DFT results

Pt4SSeTe6 [Pm]; PET-MAD-S 1.6 (machine-learned potential) (remark: doubtful: it includes the strain energy of another functional's geometry); E_f: -0.3 eV/atom
GaIn2AsSb2 [P3m1, No. 156]; GGA-PBE; E_f: -0.2 eV/atom
CoZnV4O8 [I-4]; PBE+U; E_f: -2.3 eV/atom
Li2MnNiF7 [Imma, No. 74]; PBE+U; E_f: -2.7 eV/atom
HfV2WN2 [P4mm, No. 99]; LAK (remark: doubtful: it includes the strain energy of another functional's geometry); E_f: -0.7 eV/atom
Ta2O5 [P-1, No. 2]; GGA-PBEsol; E_f: -2.8 eV/atom; vs experimental value: Ta2O5 (phase not stated): formation enthalpy = -2090 kJ/mol (298 K)
Co3Au3Al2 [Fmmm, No. 69]; GGA-PBEsol; E_f: -0.1 eV/atom
As4O4SeTe [C2/m, No. 12]; MACE-MPA-0 (machine-learned potential) (remark: doubtful: it includes the strain energy of another functional's geometry); E_f: -0.6 eV/atom